DFT results

We ran GGA-PBEsol on VRuNiSi (I$\bar{4}$m2, #119) (at a pressure of 16 GPa) and found that its calculated electronic band gap is 0.00 eV.